Calculations on TiWO4 (No. 12) with DFT-r2SCAN yield a least plasma energy over polarisations of 1.53 eV. With DFT-r2SCAN, we obtain for BaSr3Pd (Pm-3m) a least plasma energy over polarisations of 2.65 eV, a share of sunlight that a flat surface absorbs of 43 %, a plasmonic quality −ε1/ε2 at 633 nm of 0.41, a reflectance at 633 nm of 53 %, a transmittance of daylight through a film 10 nm thick of 48 % and a contrast of the reflectance between polarisations at 633 nm of 0 points. Calculations on Y2BiO2 (I4/mmm) with r2SCAN+rVV10 yield a least plasma energy over polarisations of 0.29 eV, a share of sunlight that a flat surface absorbs of 45 %, a plasmonic quality −ε1/ε2 at 633 nm of 0.00, a reflectance at 633 nm of 65 %, a transmittance of daylight through a film 10 nm thick of 95 % and a contrast of the reflectance between polarisations at 633 nm of 64 points. Calculations on CuSe (No. 187) with r2SCAN+rVV10 yield a least plasma energy over polarisations of 1.58 eV, a share of sunlight that a flat surface absorbs of 59 %, a plasmonic quality −ε1/ε2 at 633 nm of 0.00 and a reflectance at 633 nm of 27 %.